Y,Gd-codoped polar orthorhombic (Pca2_1) Hf0.5Zr0.5O2 with Y on 3.12% and Gd on 3.12% of the cation sites and compensating vacancies on 1.56% of the O sites (fully relaxed, one Hf15Zr15YGdO63 SQS, lowest unconstrained polarization switching pathway found for 32 f.u.) was studied in GGA-PBEsol (remark: not checked against measurements), where its barrier height for polarization switching equals 40.2 meV per formula unit.

w-GaN:Y with Y at 33.3% of cation sites ((0001) film, in-plane biaxial strain 0%, a single quasi-random Ga32Y16N48 configuration, best (lowest) unconstrained path found for reversing P in 48 f.u.) was studied in r2SCAN meta-GGA (remark: not checked against measurements), where its barrier height for polarization switching equals 45.6 meV per formula unit.

polar orthorhombic (Pca2_1) HfO2, Sn on 3.12% of cation sites, uncompensated O vacancies on 1.56% of O sites (0 GPa, one Hf31SnO63 quasirandom supercell, spatially uniform +P to −P switching, tetragonal pathway) was studied in r2SCAN meta-GGA (remark: not checked against measurements), where its barrier height for polarization switching equals 74.0 meV per formula unit, its energy offset of the reversed-polarization state from the starting state, without dopant migration equals 28.9 meV per formula unit and its spontaneous polarization P_s (half the switched charge along c) equals 47.9 μC/cm2.

polar orthorhombic (Pca21) HfO2 with Sn on 3.12% of the cation sites (zero stress, single Hf31SnO64 SQS, homogeneous polarization switching via Pbcm, O ions crossing the cation planes) was studied in DFT-LDA (remark: not checked against measurements), where its barrier height for polarization switching equals 165.4 meV per formula unit, its energy offset of the reversed-polarization state from the starting state, without dopant migration equals 0.1 meV per formula unit and its spontaneous polarization P_s (half the switched charge along c) equals 68.0 μC/cm2.

Within HSE06 on r²SCAN+rVV10 geometries, polar orthorhombic (Pca21) Hf0.5Zr0.5O2 with Si on 3.12% of the cation sites (0 GPa, one Zr16Hf15SiO64 quasirandom supercell, spatially uniform +P to −P switching, tetragonal pathway) (remark: not checked against measurements) is found to have a barrier height for polarization switching of 20.9 meV per formula unit.

Y- and Nb-codoped o-HfO2 (Pca2₁), Y at 6.25% and Nb at 6.25% of the cation sublattice (unstressed, a single quasi-random Hf28Y2Nb2O64 supercell, uniform P reversal in which polar and spacer layers trade places) was studied in r²SCAN+rVV10 (remark: not checked against measurements; another path to the same state is lower), where its barrier height for polarization switching equals 81.5 meV per formula unit.

Within r2SCAN meta-GGA, Sc- and Nb-codoped o-ZrO2 (Pca2₁), Sc at 12.5% and Nb at 12.5% of the cation sublattice (unstressed, a single quasi-random Zr24Sc4Nb4O64 supercell, uniform P reversal in which polar and spacer layers trade places) (remark: not checked against measurements; another path to the same state is lower) is found to have a barrier height for polarization switching of 53.9 meV per formula unit.

Within HSE06 on r²SCAN+rVV10 geometries, Gd- and Ta-codoped o-HfO2 (Pca2₁), Gd at 12.5% and Ta at 12.5% of the cation sublattice (0 GPa, one Hf24Gd4Ta4O64 quasirandom supercell, spatially uniform +P to −P switching, tetragonal pathway) (remark: not checked against measurements) is found to have a barrier height for polarization switching of 46.1 meV per formula unit.

Within r²SCAN+rVV10, wurtzite Zn0.67Mg0.33O with Sr on 8.33% of the cation sites (stress-free, one quasi-random Zn28Mg16Sr4O48 cell, uniform polarization reversal through the layered hexagonal structure) (remark: not checked against measurements) is found to have a barrier height for polarization switching of 67.4 meV per formula unit, an energy offset of the reversed-polarization state from the starting state, without dopant migration of 1.6 meV per formula unit and a spontaneous polarization P_s (half the switched charge along c) of 77.1 μC/cm2.

w-Al0.75Sc0.25N:Y with Y at 16.7% of cation sites ((0001) layer under equibiaxial strain of 0%, one Al28Sc12Y8N48 special quasi-random cell, domain-wall-free polarity inversion through the h-BN-like layered structure) was studied in r2SCAN meta-GGA (remark: not checked against measurements), where its barrier height for polarization switching equals 246.4 meV per formula unit and its energy offset of the reversed-polarization state from the starting state, without dopant migration equals -2.1 meV per formula unit.

Within r²SCAN+rVV10, w-Al0.75Sc0.25N:Ga with Ga at 8.33% of cation sites ((0001) layer under equibiaxial strain of +3%, one Al32Sc12Ga4N48 special quasi-random cell, domain-wall-free polarity inversion through the h-BN-like layered structure) (remark: not checked against measurements) is found to have a barrier height for polarization switching of 126.2 meV per formula unit and an energy offset of the reversed-polarization state from the starting state, without dopant migration of 4.2 meV per formula unit.

Within DFT-LDA, w-Al0.75Sc0.25N with 8.33% P on the anion sublattice (fully relaxed, one Al36Sc12P4N44 SQS, lowest unconstrained polarization switching pathway found for 48 f.u.) (remark: not checked against measurements) is found to have a barrier height for polarization switching of 69.4 meV per formula unit.

Within DFT-LDA, wurtzite AlN with Sc on 12.5% of the cation sites (stress-free, one quasi-random Al42Sc6N48 cell, uniform polarization reversal through the layered hexagonal structure) (remark: not checked against measurements) is found to have a barrier height for polarization switching of 128.5 meV per formula unit and an energy offset of the reversed-polarization state from the starting state, without dopant migration of 1.1 meV per formula unit.

the polar o-phase of ZrO2 (Pca2₁) ((111) film, ε_biax = -1%, homogeneous ferroelectric switching, oxygen-crossing path, Pbcm intermediate structure) was studied in r2SCAN meta-GGA (remark: not checked against measurements), where its barrier height for polarization switching equals 136.7 meV per formula unit and its spontaneous polarization P_s (half the switched charge along c) equals 66.4 μC/cm2.

Within DFT-LDA, w-AlN:(Mg,O) with Mg substituting 2.08% of cations and O substituting 2.08% of anions (fully relaxed, one Al47MgN47O SQS, lowest unconstrained polarization switching pathway found for 48 f.u.) (remark: not checked against measurements) is found to have a barrier height for polarization switching of 90.1 meV per formula unit.

Within r2SCAN meta-GGA, w-GaN:Y with Y at 8.33% of cation sites ((0001) layer under equibiaxial strain of +1%, one Ga44Y4N48 special quasi-random cell, domain-wall-free polarity inversion through the h-BN-like layered structure) (remark: not checked against measurements) is found to have a barrier height for polarization switching of 457.5 meV per formula unit and an energy offset of the reversed-polarization state from the starting state, without dopant migration of 0.3 meV per formula unit.